{"compound": "W2MoS4Se2", "space_group": "No. 8", "system": "nanosheet, thickness 1 layer", "method": "GGA-PBE", "ionization potential [eV]": 5.56}
{"compound": "B2 AuMg (110)", "space_group": "No. 221", "system": "d_slab = 9.2 Å", "method": "GGA-PBEsol", "DOS within ~0.2 eV of E_F [states/eV per atom]": 0.318}